{"formula": "VNi15Sn4", "sg": "P4/mmm", "xc": "r2SCAN", "N(E_F) including spin-orbit coupling [per eV per atom]": 0.24}